r2SCAN+U run on MgNi2O3(O2) (space group Cmcm) finished: states at the Fermi level = 0.14 per eV per atom
DFT (r2SCAN) run on MgSi (space group Cmcm) finished: states at the Fermi level = 0.31 per eV per atom
DFT (r2SCAN) run on La2Pt5Cu5 (space group Pmmm) finished: states at the Fermi level = 0.41 per eV per atom
DFT (r2SCAN) run on Ir4InSb12 (space group Im-3, #204) finished: states at the Fermi level = 0.35 per eV per atom
DFT (r2SCAN) run on Zr6AgO (space group P-1) finished: states at the Fermi level = 0.85 per eV per atom
DFT (r2SCAN) run on Ag5GaAl6 (space group C2/m, #12) finished: states at the Fermi level = 0.28 per eV per atom
DFT (r2SCAN) run on Ca2CeTaN4 (space group P2/m, #10) finished: states at the Fermi level = 0.36 per eV per atom
r2SCAN+rVV10 run on La3RuBr3 (space group I4132, #214) finished: states at the Fermi level = 0.60 per eV per atom
DFT (r2SCAN) run on VMn2Co3 (space group Cmmm, #65) finished: states at the Fermi level = 0.38 per eV per atom
r2SCAN+rVV10 run on Sr2InSnN (space group P21/m) finished: states at the Fermi level = 0.041 per eV per atom
DFT (r2SCAN) run on Au4Zn3 (space group Im-3m) finished: states at the Fermi level = 0.29 per eV per atom
DFT (r2SCAN) run on Mg8Rh2Bi3 (space group Cmmm) finished: states at the Fermi level = 0.30 per eV per atom
DFT (r2SCAN) run on La3Cu11 (space group Immm) finished: states at the Fermi level = 0.39 per eV per atom
DFT (r2SCAN) run on ScNb2Mn3 (space group P4/mmm, #123) finished: states at the Fermi level = 0.73 per eV per atom
DFT (r2SCAN) run on Ba2PtIrN2 (space group Pmmm) finished: states at the Fermi level = 0.29 per eV per atom
DFT (r2SCAN) run on ScZr2Ir (space group Immm, #71) finished: states at the Fermi level = 0.75 per eV per atom